{"compound": "C16 copper dialuminide", "system": "Ga_Cu defect", "method": "RPBE", "remark": "not checked against measurements", "relaxation volume ΔV_rel [Å^3]": 7.2, "dE_f/dε for biaxial strain in the (001) plane, tension positive [meV/%]": -42, "∂E_form/∂ε for [100] uniaxial loading with free lateral relaxation, tensile strain positive [meV/%]": -14}